First-principles data

When the reaction Hf(MeCp)2Me(OMe) → C14H19HfO* + H* (by C-H scission; Hf(MeCp)2Me(OMe) = methoxo(methyl)bis(methylcyclopentadienyl)hafnium) at a full inhibitor layer of acetic acid (bound by AcOH → C2H3O2* + ½ H2; 7.6 per nm²), less one molecule per cell, on clean (0001) facet of Ru (1.57 nm² cell, gas at 10 Pa) is calculated with transition-state theory on rev-vdW-DF2//r2SCAN+rVV10 (remark: not checked against measurements; a product has no bond to the surface, and might desorb; with estimated vibrations), the log10 of the reverse rate constant in s⁻¹ (250 °C) is 4.6.
When the reaction MoO2Cl2 → MoO2Cl* + Cl* at a full inhibitor layer of acetylacetone (enol) (bound by Hacac → C5H7O2* + ½ H2; 2.7 per nm²) on clean (111) facet of Cu (1.48 nm² cell, gas at 10 Pa) is calculated with transition-state theory on rev-vdW-DF2//r2SCAN+rVV10 (remark: not checked against measurements; from a constrained structure, not a true saddle; the inhibitors move aside, over an unknown barrier; the top may be a constrained point on the way into the layer; with estimated vibrations), the log10 of the reverse rate constant in s⁻¹ (400 °C) is 5.2.
When the reaction MoO2Cl2 → MoO2Cl* + Cl* at a full inhibitor layer of (dimethylamino)trimethylsilane (bound by SiMe3(NMe2) → SiC5H14N* + ½ H2; 2.0 per nm²) on clean (110) facet of W (1.48 nm² cell, gas at 10 Pa) is calculated with transition-state theory on optB88-vdW//r2SCAN+rVV10 (remark: not checked against measurements; with estimated vibrations), the log10 of the reverse rate constant in s⁻¹ (400 °C) is 11.5 and the log10 of the reaction probability per collision (400 °C) is 0.0.
We ran transition-state theory on rev-vdW-DF2//r2SCAN+rVV10 on the reaction [C2H5O]* + MoO2Cl2 → Cl* + [C2H5O]MoO2Cl at a full inhibitor layer of ethanol (bound by EtOH + OH* → C2H5O* + H2O; 5.9 per nm²) on amorphous HfO₂ film surface with an areal OH density of 6.7/nm² (1.19 nm² cell, gas at 10 Pa) (remark: not checked against measurements; from a constrained structure, not a true saddle; in the adsorbed product the ligand only bridges to the surface; one patch of a glass that a learned potential made; the constraint may raise the top; with estimated vibrations) and found that its log10 of the reverse rate constant in s⁻¹ (400 °C) is 11.9.
We ran transition-state theory on rev-vdW-DF2//r2SCAN+rVV10 on the reaction HfCl4 → HfCl3* + Cl* at a full inhibitor layer of ethanol (bound by EtOH + OH* → C2H5O* + H2O; 5.6 per nm²), less one molecule per cell, on Cu₂O(100) surface bearing 5.6 bridging OH groups per nm², representing the native oxide of copper (1.43 nm² cell, gas at 10 Pa) (remark: not checked against measurements; a higher saddle may lie on the way; a product has no bond to the surface, and might desorb; with estimated vibrations) and found that its log10 of the reverse rate constant in s⁻¹ (250 °C) is 2.5.
We ran transition-state theory on r2SCAN+rVV10 on the reaction N-H* + HfI4 → N-HfI3* + HI on a-Si₃N₄ with an areal density of 4.3 per nm² for NH₂ and 4.3 per nm² for NH (1.16 nm² cell, gas at 10 Pa) (remark: this method missed its lab check on sticking probabilities; its edge-sharing tetrahedra may be unusually reactive; one patch of a glass that a learned potential made; other bonds change too; the adsorbed by-product has given its proton to another atom; the slab has a lower form) and found that its log10 of the reverse rate constant in s⁻¹ (250 °C) is 5.3.
We ran transition-state theory on r2SCAN+rVV10 on the reaction MoCl5 → MoCl4* + Cl* at a full inhibitor layer of pyridine (bound by pyridine → C5H4N* + H*; 3.8 per nm²), less one molecule per cell, on clean C54-TiSi₂(001) surface (1.57 nm² cell, gas at 10 Pa) (remark: not checked against measurements; other bonds change too; the inhibitors move aside, over an unknown barrier; the slab has a lower form; with estimated vibrations) and found that its log10 of the reverse rate constant in s⁻¹ (400 °C) is -0.3.
When the reaction MoF6 → MoF6* (between the inhibitors) at a full inhibitor layer of butanal (bound by butanal → C4H7O* + ½ H2; 5.6 per nm²) on bare TiN(100) (1.78 nm² cell, gas at 10 Pa) is calculated with transition-state theory on optB88-vdW//r2SCAN+rVV10 (remark: not checked against measurements; from a constrained structure, not a true saddle; the top may be a constrained point on the way into the layer; with estimated vibrations), the log10 of the reverse rate constant in s⁻¹ (400 °C) is -3.1 and the log10 of the reaction probability per collision (400 °C) is -0.1.